the gas-phase dissociative ionization e⁻ + CF3SO3H → SO2(OH)⁺ + CF3 + 2 e⁻, parent molecule: trifluoromethanesulfonic acid by r²SCAN-D4//ωB97X-D3(BJ) (remark: not checked against measurements) → thermodynamic energy threshold E$_{thr}$ at 0 K 12.21 eV
the gas-phase dissociative electron attachment e⁻ + Ni(CO)3(OH2) → Ni(CO)3⁻ + H2O by r²SCAN-D4//ωB97X-D3(BJ) (remark: not checked against measurements) → thermodynamic energy threshold E$_{thr}$ at 0 K -1.11 eV
gas-phase ion-pair formation e⁻ + dmbd → CH3C(CH2)CCH2⁺ + CH3⁻ + e⁻, parent molecule: 2,3-dimethyl-1,3-butadiene by r²SCAN-D4//ωB97X-D3(BJ) (remark: not checked against measurements) → thermodynamic energy threshold E$_{thr}$ at 0 K 10.97 eV
gas-phase ion-pair formation e⁻ + AlMe2(OSiMe3) → AlMe2⁺ + OSiMe3⁻ + e⁻ by r²SCAN-D4//ωB97X-D3(BJ) (remark: not checked against measurements) → thermodynamic energy threshold E$_{thr}$ at 0 K 9.09 eV
gas-phase dissociative ionization e⁻ + MnMe(CO)2 → MnMe(CO)⁺ + CO + 2 e⁻ by CCSD(T)//ωB97X-D3(BJ) (remark: not checked against measurements) → thermodynamic energy threshold E$_{thr}$ at 0 K 6.88 eV
electron-impact dissociative attachment of TaHF$_2$ gas forming TaHF and F⁻ by r²SCAN-D4//ωB97X-D3(BJ) (remark: not checked against measurements; a ground state's spin is unsure) → thermodynamic energy threshold E$_{thr}$ at 0 K 3.70 eV
gas-phase ion-pair formation e⁻ + GeHEt → GeH⁻ + C2H5⁺ + e⁻ by ωB97M-V//ωB97X-D3(BJ) (remark: not checked against measurements) → thermodynamic energy threshold E$_{thr}$ at 0 K 9.45 eV
the gas-phase dissociative electron attachment e⁻ + CoF2(NH2) → CoF(NH2) + F⁻ by ωB97M-V//ωB97X-D3(BJ) (remark: not checked against measurements) → thermodynamic energy threshold E$_{thr}$ at 0 K -0.02 eV
electron-induced dipolar dissociation of gaseous AlHF$_2$ into H⁻ and AlF$_2$⁺ by r²SCAN-D4//ωB97X-D3(BJ) (remark: not checked against measurements) → thermodynamic energy threshold E$_{thr}$ at 0 K 11.58 eV
IrCl(CO)$_2$⁺ + CO + 2e⁻ channel in electron ionization of gas-phase IrCl(CO)$_3$ by PBE0-D3(BJ)//ωB97X-D3(BJ) (remark: not checked against measurements) → thermodynamic energy threshold E$_{thr}$ at 0 K 10.97 eV
gas-phase dissociative ionization e⁻ + AlBr3(NHMe2) → AlBr2(NHMe2)⁺ + Br + 2 e⁻ by B2GP-PLYP-D3(BJ)//ωB97X-D3(BJ) (remark: not checked against measurements) → thermodynamic energy threshold E$_{thr}$ at 0 K 10.37 eV
O-loss channel forming P(OH)⁻ in DEA to gaseous PO(OH) by CCSD(T)//ωB97X-D3(BJ) (remark: not checked against measurements) → thermodynamic energy threshold E$_{thr}$ at 0 K 6.50 eV